DFT results

[PET-OMAD-S (machine-learned potential)] cubic PdSnS in P213 (remark: without LO-TO splitting): top optical phonon = 281 cm⁻¹
[LDA] monoclinic CsZnBr3 in C2/m (remark: doubtful: it relaxed to a cell whose proportions differ from the given one's by over 8%; without LO-TO splitting): top optical phonon = 254 cm⁻¹
[PBEsol] hexagonal ScPdSi in P-6m2 (remark: without LO-TO splitting): top optical phonon = 346 cm⁻¹
[SevenNet-l3i5 (machine-learned potential)] trigonal MgHf2Ni4Al in P-3m1 (remark: without LO-TO splitting): top optical phonon = 346 cm⁻¹
[r²SCAN] tetragonal SrMnPdAs2 in I-4m2 (remark: without LO-TO splitting): top optical phonon = 216 cm⁻¹
[PBEsol] ScZr4Ru5 in P4/mmm (remark: without LO-TO splitting): top optical phonon = 309 cm⁻¹
[MACE-MPA-0 (machine-learned potential)] rhombohedral Mg4Au3Cu in R-3m (remark: without LO-TO splitting): top optical phonon = 254 cm⁻¹
[PBEsol] rhombohedral In2AuCoSb2 in R-3m (remark: without LO-TO splitting): top optical phonon = 226 cm⁻¹
[PBEsol] Pb4GeTe5 in I4 (remark: without LO-TO splitting): top optical phonon = 126 cm⁻¹
[rVV10] monoclinic NbFe2Te3 in P21/m (remark: without LO-TO splitting): top optical phonon = 256 cm⁻¹
[PBEsol] tetragonal Cs2SnCl4Br2 in I4/mmm (remark: without LO-TO splitting): top optical phonon = 285 cm⁻¹
[MACE-MPA-0 (machine-learned potential)] trigonal MgSc2Pd3 in P-3m1 (remark: without LO-TO splitting): top optical phonon = 235 cm⁻¹